r2SCAN with semicore states predicts that an O atom (bonded to 2 Ga and 1 Zn at 1.82 to 2.06 Å) in amorphous InGaZnO4 (defect-free, quenched sample 4) (remark: such values missed their lab check; a learned potential made the glass) has a quadrupole coupling C_Q of ¹⁷O of 4.91 MHz.